First-principles data

| Formula | Symmetry | Method | Mass density [g/cm³] | E_hull (compound itself excluded from the hull) [meV/atom] |
|---|---|---|---|---|
| Mn2O6SbSc | P1, no. 1 | r²SCAN+U | 5.07 | -17 |